Formula & Symmetry & System & Method & Remark & Calculated band gap E_g [eV] \\
\hline
intermetallic HfAu₅ & Cmmm & - & HISS & - & 0.00 \\
intermetallic IrRh₄Al₅ & P4/mmm & - & LDA & - & 0.00 \\
intermetallic Pt₂ZnAu & C2/c & - & HSE12s & - & 0.00 \\
intermetallic Fe₃Pt₂ & - & (001) slab, about 9 Å thick ({100} on the underlying cubic axes), with Mn for the outermost Fe & PBEsol+DMFT & - & 0.00 \\
intermetallic HgSnBi₂ & Fm3̄m & (110) surface, 5.4 Å film & r2SCAN+SOC & - & 0.00 \\
intermetallic RuRhNi₃ & Cm & - & GGA-PBEsol & - & 0.00 \\
CaMgPd & - & (100) film, about 14 Å thick, with Sn for the outermost Mg & SG4 & - & 0.00 \\
strontium magnesium phosphide SrMg₂P₂ & P3̄m1 & - & HSE12s & - & 2.06 \\
ScTeI & P3m1 & sheet, 4 layers & HSE06+D3(BJ) & doubtful: the gap is so narrow that the bands may be crossed or inverted & 0.11 \\
barium scandium gold telluride BaScAuTe₃ & P2₁/m & - & HSE & - & 0.73 \\
BeHgS2 & R3m & - & HSE12 & - & 2.22 \\
lithium strontium selenide Li₂SrSe₂ & P3̄m1 & (112̄0) surface, 6.4 Å film & HSE12s & - & 3.17 \\
intermetallic Y₄Ir₂Pd & R3̄m & (0001) surface, 15.6 Å film & HSE & - & 0.00 \\
BaPt2Zn4 & - & (100) film, about 8 Å thick (on the ordered crystal's own axes), with Mg for the outermost Zn & HSEsol & - & 0.00 \\
intermetallic Ta₃Cu₂Al₃ & P3m1 & (112̄0) surface, 6.5 Å film & GGA-PBEsol & - & 0.00 \\
WInO4 & Cmmm & (010) surface, 14.1 Å film & HSE & - & 0.00 \\